First-principles data

According to ωB97M-V//r2SCAN+rVV10, tetrakis(dimethylamido)hafnium adsorbed on a full inhibitor layer of bis(dimethylamino)dimethylsilane (bound by SiMe2(NMe2)2 + H* → SiC4H12N* + C2H7N; 2.1 per nm²), less one molecule per cell, on a-SiO2 with an OH site density of 4.1 sites/nm² (lateral cell area: 1.45 nm²) (remark: not checked against measurements; one patch of a glass that a learned potential made; the reference layer relaxed to a lower form; the slab has a lower form) has an adsorption energy for molecular (undissociated) adsorption, negative if favourable of -0.88 eV.